First-principles data

interstitial H near the interface of amorphous Al2O3 on amorphous InGa3Zn2O8, 0.6 Å into the amorphous InGa3Zn2O8 from interface 1, bonded to 1 O at charge +1, bonded to 1 Ga + 1 Zn at charge -1 | DFT-HSE06 (remark: one site in one model; the H stays a proton, with its electrons on the stack's own atoms; this method missed its lab check) | Fermi contact coupling of 69Ga at the atom carrying the most spin, charge state 0: 3575.8 MHz
an N vacancy near the interface of Al2O3 on GaN(0001), 4.1 Å into the GaN from interface 1, the Ga face, (0001), of GaN against Al2O3, at a site bonded to 4 Ga | DFT-HSE06 (remark: one site in one model; this method missed its lab check) | Fermi contact coupling of 69Ga at the atom carrying the most spin, charge state +2: 80.9 MHz
near-interface H interstitial at Al₂O₃ on Al₀.₂₅Ga₀.₇₅N(0001), 1.4 Å into the amorphous Al2O3 from interface 1, the Ga face, (0001), of Al0.25Ga0.75N against Al2O3, bonded to 1 H at charge +1, bonded to 1 Al + 1 Ga at charge -1 | DFT-HSE06 (remark: one site in one model; the defect moves or rebonds away from this site; this method missed its lab check) | Fermi contact coupling of 69Ga at the atom carrying the most spin, charge state 0: 2931.3 MHz
N-vacancy defect near the interface between SiO₂ and GaN(11̄00), 6.2 Å into the GaN from interface 2, at a site bonded to 4 Ga | DFT-HSE06 (remark: one site in one model; this method missed its lab check) | Fermi contact coupling of 69Ga at the atom carrying the most spin, charge state 0: 1138.8 MHz
V_N near the interface of coherently strained Al₀.₂₅Ga₀.₇₅N on GaN(0001), 4.2 Å into the GaN from interface 1, the Ga face, (0001), of GaN against Al0.25Ga0.75N, at a site bonded to 4 Ga | DFT-HSE06 (remark: one site in one model; this method missed its lab check) | Fermi contact coupling of 69Ga at the atom carrying the most spin, charge state +2: 73.0 MHz
V_O near the a-HfO₂/a-InGa₃Zn₂O₈ interface, 0.7 Å into the amorphous InGa3Zn2O8 from interface 1, at a site bonded to 1 Ga + 1 Hf + 1 Zn | DFT-HSE06 (remark: one site in one model; this method missed its lab check) | Fermi contact coupling of 69Ga at the atom carrying the most spin, charge state +1: 1307.7 MHz
a Ga dangling bond (backed by three N) near the interface of Si3N4 on the polar faces of Al0.25Ga0.75N, 0.6 Å into the Al0.25Ga0.75N from interface 1, the metal face, (0001), of Al0.25Ga0.75N against Si3N4 | DFT-HSE06 (remark: one site in one model; this method missed its lab check) | Fermi contact coupling of 69Ga at the atom carrying the most spin, charge state 0: 2463.4 MHz
As vacancy near the interface of Al₂O₃ on cation-terminated In₀.₅Ga₀.₅As(001), 7.9 Å into the In0.5Ga0.5As from interface 2, the lower cation-terminated (001) face of In0.5Ga0.5As against Al2O3, at a site bonded to 2 Ga + 2 In | DFT-HSE06 (remark: one site in one model; this method missed its lab check) | Fermi contact coupling of 69Ga at the atom carrying the most spin, charge state 0: 1672.0 MHz
N vacancy near the Si₃N₄/polar-GaN interfaces, 6.0 Å into the GaN from interface 2, the N face, (000-1), of GaN against Si3N4, at a site bonded to 4 Ga | DFT-HSE06 (remark: one site in one model; this method missed its lab check) | Fermi contact coupling of 69Ga at the atom carrying the most spin, charge state 0: 868.0 MHz